First-principles data

With DFT (PBEsol), we obtain for the Mo$_{2}$BC(111) surface (No. 63) a surface energy of 2.13 J/m2.
Calculations on the Sr$_{2}$CaAlO$_{4}$F(101) surface (No. 46) with DFT (r2SCAN) (remark: may be polar) yield a surface energy of 1.60 J/m2.
With DFT (r2SCAN), we obtain for the Mg$_{7}$Au$_{2}$In(114) surface (No. 139) a surface energy of 0.82 J/m2.
With r2SCAN+rVV10, we obtain for the K$_{3}$Hg$_{8}$In$_{3}$(001) surface (No. 71) a surface energy of 0.50 J/m2.
With DFT (r2SCAN), we obtain for the Pd$_{5}$Al$_{2}$Si(110) surface (No. 55) a surface energy of 1.49 J/m2.
Calculations on the (001) surface of CeGa2Al2 (I4/mmm) with DFT (r2SCAN) yield a surface energy of 1.07 J/m2.
Calculations on the (10-11) surface of Cu9Au5 (R-3m) with DFT (r2SCAN) yield a surface energy of 1.06 J/m2.
Calculations on the α-CoV$_{2}$O$_{6}$(20$\bar{1}$) surface (No. 12) with r2SCAN+U yield a surface energy of 0.83 J/m2.